Formula & Case & Theory & Remark & q$_B$(reacting Ru, TS) from Bader charge analysis [e] & q$_B$(reacting O, TS) from Bader charge analysis [e] & q$_B$(reacting Hf, TS) from Bader charge analysis [e] & q$_B$(reacting N, TS) from Bader charge analysis [e] \\
\hline
clean Ru(0001) & reaction [C4H7O]* + HfCp(NMe2)3 → NMe2* + [C4H7O]Hf(C5H5)(NMe2)2* (HfCp(NMe2)3 = (cyclopentadienyl)tris(dimethylamido)hafnium) at a full inhibitor layer of butanal (bound by butanal → C4H7O* + ½ H2; 3.8 per nm²), 1.57 nm² cell & r²SCAN+rVV10 & an unconfirmed saddle & 0.13 & -1.19 & 2.36 & -1.14 \\